Simulation summary

[r²SCAN+rVV10] C12H8CoN2O6 (C2/c): electron m* at 19° relative to [101] = 3.9 m_e, m_e* along b = 7.9 m_e, electron m* at 15° relative to [10−1] = 19 m_e
[r2SCAN meta-GGA] GdTbO2S (P3m1, No. 156): effective mass of conduction electrons within the a–b plane = 0.83 m_e, electron m* (∥ c) = 1.0 m_e
[r2SCAN meta-GGA] LaAu3F12 (R-3c, No. 167): effective mass of conduction electrons within the a–b plane = 12 m_e, electron m* (∥ c) = 6.0 m_e
[r2SCAN meta-GGA] K2Be3Se4 (P2/c, No. 13): electron m* (∥ c) = 0.38 m_e, m_e* along b = 0.39 m_e, conduction-band effective mass along the bc-plane normal = 0.73 m_e
[r2SCAN meta-GGA] LiAlSeS (Cc, No. 9): electron effective mass along [100] = 0.39 m_e, m_e* along b = 0.40 m_e, conduction-band effective mass normal to the (001) plane = 0.50 m_e
[r²SCAN+rVV10] LuSeAt (Pmmn, No. 59): electron effective mass along [100] = 0.37 m_e, m_e* along b = 1.2 m_e, electron m* (∥ c) = 2.5 m_e
[r2SCAN meta-GGA] ThCu2P2 (P-3m1, No. 164): effective mass of conduction electrons within the a–b plane = 0.45 m_e, electron m* (∥ c) = 0.17 m_e
[r²SCAN+U] AgNiScF6 (P-31c, No. 163): effective mass of conduction electrons within the a–b plane = 0.62 m_e, electron m* (∥ c) = 0.61 m_e
[r²SCAN+rVV10] SrCa8As6 (R-3): effective mass of conduction electrons within the a–b plane = 1.1 m_e, electron m* (∥ c) = 0.84 m_e
[r2SCAN meta-GGA] Y2Be2SiO7 (P-421m): effective mass of conduction electrons within the a–b plane = 0.75 m_e, electron m* (∥ c) = 0.87 m_e
[r²SCAN+rVV10] Rb4PtP2 (R-3m, No. 166): effective mass of conduction electrons within the a–b plane = 1.6 m_e, electron m* (∥ c) = 2.0 m_e
[r²SCAN+U] ZnFeGaO4 (Imma): m_e* along b = 0.98 m_e, electron effective mass along [100] = 4.9 m_e
[r2SCAN meta-GGA] Er2Cu(SO4)2(TeO3)2 (P-1): effective electron mass at 15° to the a* axis = 39 m_e
[r2SCAN meta-GGA] Sr2Ag3US6 (C2/m, No. 12): effective electron mass at 17° to the a* axis = 3.3 m_e, m_e* along b = 3.3 m_e, electron effective mass at 17° from the c axis = 6.0 m_e
[r2SCAN meta-GGA] Ag2SnF6 (P21/c, No. 14): effective electron mass at 4° to the a* axis = 0.52 m_e, m_e* along b = 0.56 m_e, electron effective mass at 4° from the c axis = 0.57 m_e
[r²SCAN+rVV10] Ho2SiAt2 (R-3m, No. 166): effective mass of conduction electrons within the a–b plane = 0.22 m_e, electron m* (∥ c) = 5.5 m_e
[r2SCAN meta-GGA] K2CdCr2O8·2H2O (P-1, No. 2): electron m* at 5° relative to [110] = 2.9 m_e, electron m* at 8° relative to [101] = 6.0 m_e, electron m* at 11° relative to [1−1−1] = 8.4 m_e
[r²SCAN+rVV10] NbTeI3 (P2/c, No. 13): electron m* at 3° relative to the a–b plane normal = 0.77 m_e, m_e* along b = 2.7 m_e, electron m* at 3° relative to the a axis = 3.9 m_e
[r²SCAN+U] Li2UCl6 (P-31m): effective mass of conduction electrons within the a–b plane = 15 m_e, electron m* (∥ c) = 12 m_e
[r²SCAN+U+rVV10] Ti2I3Br (Pmn21, No. 31): m_e* along b = 2.5 m_e, electron effective mass along [100] = 3.9 m_e
[r²SCAN+rVV10] C10H3Cl6NO (P21, No. 4): m_e* along b = 4.2 m_e, electron m* at 2° relative to the a axis = 6.8 m_e, electron m* at 2° relative to the a–b plane normal = 10 m_e
[r²SCAN+rVV10] Pb5Te4Se (I4/mmm, No. 139): effective mass of conduction electrons within the a–b plane = 0.23 m_e, electron m* (∥ c) = 0.34 m_e
[r²SCAN+rVV10] Ca2ThNpAs4 (P2/m, No. 10): electron effective mass at 3° from the c axis = 2.2 m_e, m_e* along b = 2.5 m_e, effective electron mass at 3° to the a* axis = 4.4 m_e
[r²SCAN+rVV10] Sr3In2As4 (C2/m): m_e* along b = 0.13 m_e, electron m* at 17° relative to the a axis = 0.95 m_e, electron m* at 17° relative to the a–b plane normal = 2.5 m_e